First-principles data

RbCdIn2Br5 (space group I4/mcm); r2SCAN+rVV10; distance between the nearest cadmium and bromine atoms: 2.61 Å; distance between the nearest indium and bromine atoms: 3.20 Å; distance between the nearest rubidium and bromine atoms: 3.53 Å
KBi(SO4)Cl2 (space group P212121); r²SCAN; distance between the nearest sulfur and oxygen atoms: 1.47 Å; distance between the nearest bismuth and oxygen atoms: 2.36 Å; distance between the nearest bismuth and chlorine atoms: 2.51 Å; distance between the nearest potassium and oxygen atoms: 2.78 Å
TiRhGe (space group Ima2, #46); r²SCAN; distance between the nearest rhodium and germanium atoms: 2.48 Å; distance between the nearest titanium and germanium atoms: 2.61 Å
Fe5Ga3 (space group Cmmm); r²SCAN; distance between the nearest iron and gallium atoms: 2.52 Å; NN Fe–Fe separation: 2.57 Å